Simulation summary

## cubic Zn3Pb (Pm-3m)
RPBE results
density of states within about 0.4 eV of the Fermi level: 0.406 states/eV per atom
shear modulus (Hill average): 13.23 GPa
Young's modulus (Hill average): 36.59 GPa
Poisson's ratio (Hill average): 0.383
longitudinal speed of sound in a polycrystal: 2.902 km/s
transverse speed of sound in a polycrystal: 1.263 km/s

## orthorhombic SrRuO3 (Cmcm), oxygen-site nitrogen (N_O) (5-fold site), with 8.33% nitrogen
GGA-PBE results
density of states within about 0.4 eV of the Fermi level: 0.581 states/eV per atom

## orthorhombic RuIr3O8 (Cmmm), neutral vacancy on the oxygen sublattice (V_O) (site 2 of 3), 24 atoms per supercell
GGA-PBE results
density of states within about 0.4 eV of the Fermi level: 0.495 states/eV per atom

## trigonal Hf5NbC6 (P-3m1)
optB88-vdW results
density of states within about 0.4 eV of the Fermi level: 0.202 states/eV per atom

## cubic LaB6 (Pm-3m)
PBE+D4 results
density of states within about 0.4 eV of the Fermi level: 0.130 states/eV per atom

## cubic MoSi (P213), silicon-site bismuth (Bi_Si), with 25% bismuth
optB88-vdW results
density of states within about 0.4 eV of the Fermi level: 0.624 states/eV per atom

## tetragonal Ta2B (I4/mcm)
DFT-LDA results
density of states within about 0.4 eV of the Fermi level: 0.457 states/eV per atom

## orthorhombic LiC6 (Cmmm), carbon-site boron (B_C), substituted fraction x = 1/24
r²SCAN results
density of states within about 0.4 eV of the Fermi level: 0.138 states/eV per atom

## SnSeTe, selenium-site arsenic (As_Se) in a sheet, with 8.33% arsenic
r²SCAN results
density of states within about 0.4 eV of the Fermi level: 0.301 states/eV per atom

## cubic ordered Hf0.5Zr0.5W2 (F-43m)
GGA-PBE results
density of states within about 0.4 eV of the Fermi level: 0.479 states/eV per atom

## trigonal MnFeNi (P3m1), iron-site chromium (Cr_Fe), with 25% chromium
revPBE results
density of states within about 0.4 eV of the Fermi level: 1.298 states/eV per atom

## cubic ThSc3As4 (Pm-3m)
GGA-PBEsol results
density of states within about 0.4 eV of the Fermi level: 0.276 states/eV per atom
shear modulus (Hill average): 54.18 GPa
Young's modulus (Hill average): 136.3 GPa
highest zone-centre vibration of the computed cell: 252.7 cm⁻¹
energy of mixing from ThAs and ScAs in the Fm-3m structure: 93.17 meV/atom
Poisson's ratio (Hill average): 0.258

## monoclinic Ag5CuSn2 (Pm), silver-site gold (Au_Ag) (site 3 of 5), with 20% gold
r²SCAN results
density of states within about 0.4 eV of the Fermi level: 0.248 states/eV per atom

## hexagonal NbMoS4 (P-6m2), (0001) biaxial strain, ε∥ = +3%
optB88-vdW results
density of states within about 0.4 eV of the Fermi level: 0.379 states/eV per atom

## Zr4Co7Si6 (Im-3m), Sn substituting for Si, 16.7% Sn
GGA-PBEsol results
density of states within about 0.4 eV of the Fermi level: 0.417 states/eV per atom

## orthorhombic WTiO4 (Imm2), titanium-site scandium (Sc_Ti), substituted fraction x = 1/4
rev-vdW-DF2 results
density of states within about 0.4 eV of the Fermi level: 0.302 states/eV per atom

## SnGe2 (P-3m1), P substituting for Ge (next to 4 Ge), 1 in 16
PBE+D3(BJ) results
density of states within about 0.4 eV of the Fermi level: 0.141 states/eV per atom

## TaSi3C4 (P3m1), N substituting for C (site 2 of 8), 12.5% N
r²SCAN results
density of states within about 0.4 eV of the Fermi level: 0.184 states/eV per atom

## rhombohedral ScAlAs2 (R-3m), aluminum-site germanium (Ge_Al), substituted fraction x = 1/7
vdW-DF results
density of states within about 0.4 eV of the Fermi level: 0.207 states/eV per atom

## Nb2CN (P-3m1), Bi substituting for Nb, under +2% of biaxial strain in the (0001) plane, 1 in 18
GGA-PBEsol results
density of states within about 0.4 eV of the Fermi level: 0.378 states/eV per atom

## rhombohedral CsTe2O6 (R-3m), tellurium-site selenium (Se_Te) (site 1 of 2), substituted fraction x = 1/8
r²SCAN results
density of states within about 0.4 eV of the Fermi level: 0.007 states/eV per atom

## trigonal MoSi2C3 (P3m1)
GGA-PBE results
density of states within about 0.4 eV of the Fermi level: 0.339 states/eV per atom

## monoclinic ordered NiSi0.25Ge0.75 (P21/m)
GGA-PBEsol results
density of states within about 0.4 eV of the Fermi level: 0.303 states/eV per atom

## rhombohedral Ti2CN (R-3m), titanium-site tungsten (W_Ti) (next to 6 N), with 6.25% tungsten
GGA-PBEsol results
density of states within about 0.4 eV of the Fermi level: 0.326 states/eV per atom

## cubic MoCo2 (Fd-3m)
r²SCAN results
density of states within about 0.4 eV of the Fermi level: 1.029 states/eV per atom
spin polarisation near the Fermi level: -29.78 %
largest spin moment on one atom: 1.913 μB

## Au2Ag (P-3m1)
GGA-PBEsol results
remark: doubtful
density of states within about 0.4 eV of the Fermi level: 0.328 states/eV per atom

## orthorhombic Ir3WO8 (Immm, #71), iridium-site bismuth (site 1 of 2), 1 of 6 replaced
LAK results
density of states within about 0.4 eV of the Fermi level: 0.366 states/eV per atom

## hexagonal Nb3Te4 (P63/m)
PW91 results
density of states within about 0.4 eV of the Fermi level: 0.458 states/eV per atom

## hexagonal Ti4HgPbC2 (P-6m2), lead-site gallium (Ga_Pb), substituted fraction x = 1/4
GGA-PBEsol results
density of states within about 0.4 eV of the Fermi level: 0.483 states/eV per atom

## trigonal PtNi2CuAl6 (P3m1)
r²SCAN results
density of states within about 0.4 eV of the Fermi level: 0.210 states/eV per atom

## tetragonal TiNiCuZn (P4mm)
DFT-LDA results
density of states within about 0.4 eV of the Fermi level: 0.753 states/eV per atom

## trigonal NbMoS2Se2 (P3m1)
GFN1-xTB (tight binding) results
remark: doubtful: the average over energy may be far from the value at the Fermi level itself, and can even change the other way
density of states within about 0.4 eV of the Fermi level: 0.526 states/eV per atom